First-principles data

Task: estimate the r²SCAN result for MoNi₂Al intermetallic (space group P4/mmm) (+3% [110]/[001] shear strain).
Answer: density of states within about 0.2 eV of the Fermi level 0.757 states/eV per atom, mean Fermi velocity 3.843 10⁵ m/s, energy relative to the unstrained cell 5.407 meV/atom and shear stress 4.707 GPa

Q: What does HSE give for Nb₂Co intermetallic (space group I4/mmm) (remark: without LO-TO splitting)?
A: The highest zone-center phonon frequency is 224 cm⁻¹.